| formula | system | functional | remark | relative stability of substitutional Bi (energy above the lowest-energy Bi state there) [eV] | relative energy of the substitutional Bi–vacancy pair on Rh sites, referenced to the most stable Bi state there [eV] |
|---|---|---|---|---|---|
| interphase-boundary diffusion of Bi along coincidence-matched Rh(111)/Al-terminated α-Al2O3(0001) | matched at 3:1 surface cells, rotated by 30°, Al2O3 strained by -2.2% and -2.2% | RPBE | the same calculation in r2SCAN missed its lab check; an idealized interface; the cell's two interfaces act on each other across the thin layer | 0.00 | 0.24 |